Calculated properties

Within r2SCAN on HSE06 geometries, the complex formed by an antimony-on-tin substitution and a zinc-on-tin substitution in rutile SnO2 (charge 0, spin 1/2, about Cs symmetry, nucleus: Sn with 6 O at 1.99 to 2.16 Å, 2.16 Å from the atom with the most spin) (remark: the isotropic part lacks core polarization) is found to have an isotropic ¹¹⁹Sn hyperfine coupling constant A_iso of 127 MHz and an anisotropic part (A∥ − a)/2 of the ¹¹⁹Sn hyperfine interaction of 5.95 MHz. perovskite-type SrTiO3 in which sodium replaces 1 of the strontium atoms and tantalum replaces 1 of the titanium atoms in 8 formula units (single SQS realization, lattice and atoms fully relaxed at zero pressure, Cm, axes apc ≤ bpc ≤ cpc) was studied in r2SCAN+rVV10 (remark: this method missed its lab check; the cell is polar, so this may be a frozen ferroelectric's response; omits the quantum motion that keeps real SrTiO3 non-polar), where its soft-mode wavenumber along a equals 134 1/cm, its polar soft-mode frequency ωSM along b equals 106 1/cm, its wavenumber of the soft transverse optical phonon polarised along c equals 106 1/cm, its soft-mode fraction of the ionic dielectric tensor component ε_ion,aa equals 0.10, its proportion of the ionic dielectric response along b arising from the soft phonon equals 0.14 and its soft-mode share of the c-axis lattice permittivity equals 0.14. Within HSE06 on r2SCAN+rVV10 geometries, layered hexagonal (held flat) Al0.75Sc0.25N with C on 2.08% of the anion sites and O on 2.08% of the anion sites (stress-free, one quasi-random Al36Sc12CN46O cell) (remark: not checked against measurements) is found to have a total energy relative to the wurtzite structure of 110.8 meV per formula unit. the step SiH4* + Cl* → SiH3* + HCl* on Ir(111) with a preadsorbed Cl coverage of 7.8 nm⁻² (periodic surface cell of 1.03 square nanometres) was studied in optB88-vdW//rev-vdW-DF2 (remark: the same calculation in rev-vdW-DF2 missed its lab check on clean surfaces' barriers; a pose with a barely broken bond is lower; an adsorbed state may be short-lived; only a state on top of the layer, and a chemisorbed one may have been missed; it may split as it lands; the search may have missed a lower arrangement of the layer; only an estimate, as no saddle converged; the top lies below the separated reactants or products), where its E_act vs. separately adsorbed reactants equals -0.33 eV.